Simulation summary

Formula; Space group; System; Method; Remark; Result
CaRhBi2; Cmcm; -; r²SCAN+rVV10; -; "R at λ = 450 nm 44 %; R at λ = 550 nm 47 %; R at λ = 633 nm 48 %; R at λ = 650 nm 48 %"
Hf4ZnC2S; P-6m2; -; r2SCAN; -; calculated bandgap 0.00 eV
YSnF7; P21/c; -; r2SCAN; -; "F 2p electron count per atom (filled states) 5.6; band center ε_2p − E_VBM of occupied F states -1.51 eV"
Ba6Sr2NiRh; Fm-3m; -; r2SCAN; -; "mean atoms-in-molecules (AIM) basin volume for Ba 41.5 Å3; mean atoms-in-molecules (AIM) basin volume for Sr 80.6 Å3; mean atoms-in-molecules (AIM) basin volume for Ni 39.3 Å3; mean atoms-in-molecules (AIM) basin volume for Rh 43.7 Å3"
Nb4InSiC2; P-6m2; -; r2SCAN; -; "4d-projected local density of states at the Fermi level per eV per niobium atom 0.62; 5s-projected local density of states at the Fermi level per eV per indium atom 0.002; 5p-projected local density of states at the Fermi level per eV per indium atom 0.11; 3p-projected local density of states at the Fermi level per eV per silicon atom 0.31; 2p-projected local density of states at the Fermi level per eV per carbon atom 0.066"
NbV5Mo4; P4/mmm; -; r2SCAN; -; "interband ε_2 at 0.5 eV 102; interband ε_2 at 0.75 eV 44; interband ε_2 at 1 eV 31; interband ε_2 at 1.25 eV 28; interband ε_2 at 1.5 eV 28; interband ε_2 at 2 eV 28"
CaAu2Zn5; Immm; -; r2SCAN; -; "Au 5d electron count per atom (filled states) 9.8; band center ε_5d − E_F of occupied Au states -5.05 eV; Zn 3d electron count per atom (filled states) 10; band center ε_3d − E_F of occupied Zn states -7.52 eV"
MoIr2Al8; Immm; -; r2SCAN; -; "reflectance trough wavelength 480 nm; reflectivity at the bottom of the spectral dip 42 %"
Pt3Bi5Te; P2/m; -; r²SCAN+rVV10; -; formation energy per atom -0.30 eV atom⁻¹
La4AsP2N; Cmcm; -; r²SCAN+rVV10; -; "pressure derivative of the band gap -4.6 meV/GPa; calculated dE_g/d ln V 0.31 eV; calculated hydrostatic deformation potential of the lowest direct gap (dE/d ln V) 0.66 eV; bulk modulus −V(∂P/∂V) 66.5 GPa"
iron monosilicide (FeSi); C2/m; -; r2SCAN; -; electronic DOS at the Fermi energy 0.33 per eV per atom
CaPt2Cu3; P6/mmm; -; r2SCAN; -; "interband ε_2 at 0.5 eV 55; interband ε_2 at 0.75 eV 52; interband ε_2 at 1 eV 21; interband ε_2 at 1.25 eV 17; interband ε_2 at 1.5 eV 18; interband ε_2 at 2 eV 13"
Ba2Pd4In3Ga; P-4m2; -; r2SCAN; -; "C_abs/V of a small sphere in water (400–700 nm) 33 μm²/μm³; C_abs/V of a small sphere in water (700–1350 nm) 4.7 μm²/μm³"
La2Pt6SnB; R-3m; Mössbauer hyperfine parameters of 119Sn; r2SCAN; -; "Sn Mössbauer shift δ (w.r.t. CaSnO3 or SnO2) 1.38 mm/s; quadrupole splitting ΔE_Q of Sn 0.89 mm/s; electric field gradient V_zz at Sn -10.8 ×10²¹ V/m²; Sn quadrupolar asymmetry parameter η_Q 0.00"
Zr2RuAl3; R-3m; -; r2SCAN; -; "4d-projected local density of states at the Fermi level per eV per zirconium atom 1.45; 4d-projected local density of states at the Fermi level per eV per ruthenium atom 0.82; 3p-projected local density of states at the Fermi level per eV per aluminum atom 0.29"
SrCaCu4Ge2; P-6m2; -; r2SCAN; metallic, and in good metals electrons carry most of the heat; "ratio of bulk to shear moduli (K/G) 1.87; compressional wave velocity 4.44 km s⁻¹; transverse wave speed c_T 2.48 km s⁻¹; mean sound velocity v_m 2.76 km s⁻¹; characteristic Debye temperature Θ 307 K; glass limit of κ_lat 0.73 W/m-K"